Within HSE06 hybrid DFT, Sc4CSeS2 (Cmme) (remark: doubtful: it includes the strain energy of another functional's geometry) is found to have an E − E(I4/mmm ordering) of 12.67 meV/atom. Ti₂TaMo₅ (P4₂/mmc) was studied in OFR2 (remark: doubtful: it includes the strain energy of another functional's geometry), where its E − E(I4/mmm ordering) equals 1.536 meV/atom. CdSn2S3 (Cmcm) was studied in r2SCAN meta-GGA (remark: doubtful: it includes the strain energy of another functional's geometry), where its E − E(I4/mmm ordering) equals 5.329 meV/atom. Within SevenNet-l3i5 (machine-learned potential), TiNbRh₆In₄ (Cmmm) is found to have an E − E(I4/mmm ordering) of -1.033 meV/atom. Au₄In₃Sb (P2/c) was studied in DFT-LDA (remark: doubtful: it includes the strain energy of another functional's geometry), where its E − E(I4/mmm ordering) equals -80.64 meV/atom. Within HSE06 hybrid DFT, Fe₅CoRh₂ (P4₂/mmc) (remark: doubtful: it includes the strain energy of another functional's geometry) is found to have an E − E(I4/mmm ordering) of -4.943 meV/atom. Ta₂NbW₅ (Cmmm) was studied in rev-vdW-DF2 (remark: doubtful: it includes the strain energy of another functional's geometry), where its E − E(I4/mmm ordering) equals 5.750 meV/atom. Within PET-OMat-S (machine-learned potential), Y₄Sb₃Bi (Pmmm) is found to have an E − E(I4/mmm ordering) of -0.776 meV/atom.